Computed values

| Crystal | Space group | System | Method | Remark | Result |
|---|---|---|---|---|---|
| Zn3In2Te6 | R3 | - | r2SCAN meta-GGA | - | heat of formation -0.51 eV per atom |
| Sr3W2O9 | C2/c | - | HSE06 hybrid DFT | - | atomic volume 13.0 Å^3/atom |
| La<sub>2</sub>CdSi<sub>2</sub> | P4/mbm | - | phonons alone in r²SCAN, at 300 K | - | electronic mean free path ℓ at T = 300 K calculated with r²SCAN 4.8 nm |
| PrAu2In4 | Pnma | (011) surface | r2SCAN meta-GGA | perhaps lowered by a distortion | surface energy 0.87 J/m^2 |
| NbRhSi | Pnma | - | r2SCAN meta-GGA | - | calculated E<sub>gap</sub> 0.00 eV |
| Sc2C | R-3m | - | r2SCAN meta-GGA | - | heat of formation -0.58 eV per atom |
| Hf<sub>3</sub>GaO | Cmcm | - | DFT (PBEsol) | - | atomic volume 15.9 Å^3/atom |
| D023 MnPd3 | I4/mmm | (116) surface | r2SCAN meta-GGA | - | surface energy 1.66 J/m^2 |
| CdInSbTe | R3m | - | strained cells' stresses (r²SCAN+rVV10) | - | longitudinal elastic constant c<sub>l</sub> (input to AMSET) 68 GPa |
| Mg<sub>3</sub>WO<sub>6</sub> | R-3 | - | Boltzmann equation in r²SCAN | - | relative coherence contribution to the lattice thermal conductivity at 300 K (r2SCAN) 21.84 %; κ<sub>L</sub> anisotropy (max/min) at 300 K from the r²SCAN phonon BTE 1.12; lattice thermal conductivity along the least conductive direction at 300 K (BTE, r2SCAN) 3.38 W/m-K; mode-averaged phonon linewidth normalized by frequency at 300 K with the r2SCAN meta-GGA 3.8 %; κ<sub>l</sub>,avg (300 K, phonon BTE, r2SCAN) 3.65 W/m-K |
| ordered ZnSnSb<sub>1.5</sub>P<sub>0.5</sub> | C2 | - | HSE06 hybrid DFT | - | calculated E<sub>gap</sub> 0.56 eV |
| CuMgInTe<sub>3</sub> | C222<sub>1</sub> | temperature: 300, mass of: Mg, mass: 89.0 | Boltzmann equation in r²SCAN, with Mg's mass set to 89 | - | average lattice thermal conductivity at 300 K (BTE, r2SCAN) with the atomic mass of one element changed 5.99 W/m-K; lattice thermal conductivity along the most conductive direction at 300 K (BTE, r2SCAN, atomic mass of one element changed) 6.53 W/m-K; lowest directional κ<sub>L</sub> at 300 K (r2SCAN, phonon BTE, mass of one element altered) 5.16 W/m-K; r2SCAN-BTE phonon thermal conductivity anisotropy factor (highest/lowest direction) at 300 K after changing the atomic mass of one element 1.27; r2SCAN BTE isotope-pure κ<sub>ph</sub> at T = 300 K, averaged over directions, with one element assigned a different mass 6.08 W/m-K; r²SCAN BTE mode-averaged phonon linewidth normalized by frequency at 300 K with mass substitution on one element 1.45 % |
| NaHg7 | Fm-3m | - | r2SCAN meta-GGA | - | magnetization M 0.00 μB/atom |
| La<sub>3</sub>AlO | Pm-3m | - | r2SCAN meta-GGA | - | bulk modulus B<sub>0</sub> 71 GPa |
| ZrW<sub>7</sub> | P4/mmm | (111) surface | r²SCAN+rVV10 | - | surface energy 3.85 J/m^2 |
| ordered Mg<sub>0.6</sub>Hg<sub>0.4</sub>Se | I-4m2 | - | HSE06 hybrid DFT | - | atomic volume 27.6 Å^3/atom |
| rhombohedral LaCuO<sub>3</sub> | - | - | r2SCAN meta-GGA | - | maximum local moment m<sub>max</sub> 0.71 Bohr magnetons; saturation magnetic polarisation J<sub>s</sub> 0.00 T; energy gain of the FM state over the most stable alternative spin configuration -90 meV per magnetic atom |
| TiNb<sub>3</sub>O<sub>6</sub> | R-3 | - | r2SCAN meta-GGA | - | ρ 5.37 g/cm^3; energy relative to competing phases -53 meV per atom; energy of cohesion 6.89 eV per atom |
| HfV<sub>2</sub>O<sub>6</sub> | Pbcn | double counting: following, bands: r2scan, kelvin: 600, wavelength: 633 | r²SCAN+DMFT at 600 K with no U on the anions, paramagnetic, from the conductivity under 0.5 eV | as a metal, which may be false | DMFT plasma frequency from the optical conductivity below 0.5 eV 1.23 eV |
| β1-Ni<sub>3</sub>Si | - | (111) surface, spin-unpolarized | r²SCAN+rVV10 | - | surface energy 2.50 J/m^2 |
| Sc<sub>3</sub>CoRu<sub>2</sub> | Cmmm | - | r2SCAN meta-GGA | - | ρ 6.81 g/cm^3; energy relative to competing phases 9 meV per atom; energy of cohesion 5.37 eV per atom; density of states at the Fermi level 0.49 per eV per atom |
| SnO(SO<sub>4</sub>) | C2/c | - | HSE06 hybrid DFT | - | calculated smallest valence-to-conduction band separation at the same k-point 5.03 eV |
| Ni2Zn2Ge | P-3m1 | - | DFT (PBEsol) | - | rigidity modulus 61 GPa; Young's modulus 160 GPa |
| GdVO<sub>4</sub> | I4<sub>1</sub>/amd | - | Boltzmann equation in the hybrid HSE06 | - | fractional contribution of the wave-like channel to κ<sub>ph</sub> at T = 300 K (BTE, HSE06 force constants) 5.00 %; mean fractional phonon linewidth ⟨Γ/ω⟩ at T = 300 K from HSE06 1.9 % |